Simulation summary

According to GW (G₀W₀@PBE), α-mercuric sulfide ((10-10) biaxial strain, ε = -0.75%) has a calculated direct band gap of 1.972 eV. In the lab, unstrained HgS (α (cinnabar, hexagonal), P3121) shows a band gap of 2.0 eV.
According to rigid-ion Morse (force field), ZnMgO2 (P-6m2) (+1.6% [0001] uniaxial strain) has a frequency of the lowest Γ-point optical mode (negative values denote imaginary frequencies) of 210.8 cm-1.